| Crystal | Symmetry | Case | Functional | Remark | Result |
|---|---|---|---|---|---|
| Ag1 Ir1 Sc1 Zr1 (110) | F-43m, #216 | 9.3 Å slab | r2SCAN | - | mean distance to the nearest neighbour 2.748 Å; distance between the film's outermost nuclei 7.196 Å; shortest distance between two atoms 2.589 Å |
| Mg2AgAlSe4 | I-42m | (100) surface, 5.9 Å film | r2SCAN | - | ionization energy 6.02 eV |
| Au1 Sc1 | - | film with its surfaces parallel to the (110) planes, around 14 angstroms thick, outermost scandium swapped out for titanium | r2SCAN | - | net magnetic moment 0.37 μB/atom |
| B3 Ca1 N5 P1 Sr4 | Pm, #6 | distant pair | PBEsol | doubtful: the cells may differ in a second way, such as a distortion that only some of them made, so their differences needn't come from the stated change | interaction energy of the pair (negative for attraction) -1.366 eV |
| Cs4RuO4 | I4/m | S substituting for O, 1 in 16 | Hartree-Fock | not the ground state | net spin moment of the cell 8 μB; largest spin moment on one atom 2.149 μB |
| C2 Ga1 Ge1 Sc4 (11-20) | P-6m2, #187 | 8.2 Å slab | r²SCAN+SOC | - | work function 2.93 eV |
| Au1 C2 Rb1 (110) | P4/mmm, #123 | 15.8 Å slab | HSE06 | - | calculated band gap 2.97 eV |
| Ge1 Mo1 Si1 | P4/mmm, #123 | - | PBEsol | - | elastic constant C33 436.0 GPa; elastic constant C44 180.7 GPa; Poisson's ratio (Hill average) 0.170; longitudinal speed of sound in a polycrystal 7.403 km/s; transverse speed of sound in a polycrystal 4.668 km/s; elastic Debye temperature 633.5 K |
| Ba1 Mg2 Si2 Sr1 | P4mm, #99 | neutral vacancy on the barium sublattice, 24-site supercell | LDA | - | density of states within about 0.4 eV of the Fermi level 0.388 states/eV per atom |
| Hf3 S2 Se6 Ta1 | P2/m, #10 | atomically thin sheet, 2 ML | rVV10 | - | work function 5.11 eV |
| Al5 As4 Sb1 | Cm, #8 | silicon incorporated on the arsenic sublattice (site 2 of 4), 1 in every 20 substituted | PET-OMat-S (machine-learned potential) | - | substitution energy 1.53 eV |
| Mg1 Ni4 Ti1 | F-43m, #216 | cobalt incorporated on the nickel sublattice, 1 in every 16 substituted | PBEsol | - | substitution energy 0.25 eV |
| F6 In1 Ni1 | R-3, #148 | - | r2SCAN | - | lattice constant a 5.076 Å; lattice constant c 13.74 Å |
| Cr1 Ru3 (11-20) | P-6m2, #187 | 5.3 Å slab | r²SCAN+rVV10 | - | work function 4.57 eV |
| Cu1 Ni1 Pd1 Sn1 | I-4m2, #119 | bismuth incorporated on the tin sublattice, 1 in every 8 substituted | r2SCAN | - | density of states within about 0.4 eV of the Fermi level 0.453 states/eV per atom |
| Ga4 N1 P2 Sb1 (11-20) | P3m1, #156 | 7.6 Å slab | BLYP | - | calculated smallest direct gap 0.773 eV |
| F2 H4 Hf1 K2 | Amm2, #38 | - | SevenNet-l3i5 (machine-learned potential) | - | shear modulus (Hill average) 16.82 GPa; Young's modulus (Hill average) 43.41 GPa; highest zone-centre vibration of the computed cell 1546 cm⁻¹; Poisson's ratio (Hill average) 0.290; longitudinal speed of sound in a polycrystal 3.772 km/s; transverse speed of sound in a polycrystal 2.051 km/s |
| Hf3 Se8 Sn1 | P2/m, #10 | atomically thin sheet, 2 ML | rev-vdW-DF2 | - | calculated band gap 0.00 eV |
| Cu1 S3 Sc1 Sn1 (110) | Cmc2_1, #36 | 3.6 Å slab | HSE06 | - | calculated smallest direct gap 2.630 eV |
| BiSeI | P21/m | Te substituting for I, 1 in 8 | r²SCAN+D3(BJ) | - | lattice constant a 6.714 Å; lattice constant b 4.219 Å; lattice constant c 7.474 Å; mean distance from the doped site to its 3 nearest neighbours 3.111 Å; change in volume per atom -2.328 % |
| In1 Ni2 Sb1 Ti1 Zr1 | Fdd2, #43 | - | PBEsol | - | volume 17.8 Å³/atom |
| As3 Nb5 P5 Ta3 | P1, #1 | germanium incorporated on the phosphorus sublattice (next to 6 Nb), 1 in every 10 substituted | PBEsol | - | substitution energy 1.77 eV |
| Bi2 O2 Se1 (001) | C2/c, #15 | 11.5 Å slab | PBEsol | - | calculated smallest direct gap 1.566 eV |
| Ca4Mg | P-421c | (110) surface, 19.9 Å film | r2SCAN | - | mean distance to the nearest neighbour 3.409 Å; distance between the film's outermost nuclei 18.35 Å; shortest distance between two atoms 3.342 Å |
| SrZn2Sn2 | P21/m | (010) surface, 9.0 Å film | r2SCAN | - | surface energy 0.64 J/m2 |
| Ag1 Cu1 W1 | - | film with its surfaces parallel to the (100) planes, around 11 angstroms thick, outermost silver swapped out for gold | PBEsol | - | density of states within about 0.2 eV of the Fermi level 0.618 states/eV per atom |
| Cd3 Hg1 Se2 Te2 | Amm2, #38 | antimony incorporated on the tellurium sublattice, 1 in every 8 substituted | vdW-DF2 | doubtful: it includes the strain energy of another functional's geometry | substitution energy 1.24 eV |
| Mn1 Pt3 Si4 Y2 | P-4m2, #115 | neutral silicon on the platinum site (4-fold site), 30-site supercell | mBEEF | - | density of states within about 0.4 eV of the Fermi level 0.335 states/eV per atom; spin polarisation near the Fermi level -5.87 %; net spin moment of the cell 10.72 μB; largest spin moment on one atom 3.547 μB |
| Sn2 Ta1 | P3_112, #151 | aluminum incorporated on the tin sublattice, 1 in every 18 substituted | r²SCAN+SOC | - | density of states within about 0.4 eV of the Fermi level 0.390 states/eV per atom |
| Pd4 Y1 Zn8 | C2/m, #12 | - | r²SCAN+rVV10 | - | density of states within about 0.4 eV of the Fermi level 0.416 states/eV per atom |
| Ga1 Pt4 Sc5 (110) | P4/mmm, #123 | 4.6 Å slab | HSE06 | - | density of states within about 0.2 eV of the Fermi level 0.548 states/eV per atom |
| Fe2AlB2 MAB phase | - | zinc incorporated on the aluminum sublattice, doped with 10% zinc | PBEsol | - | density of states within about 0.4 eV of the Fermi level 0.496 states/eV per atom; spin polarisation near the Fermi level -5.31 %; net spin moment of the cell 23.97 μB; largest spin moment on one atom 1.220 μB |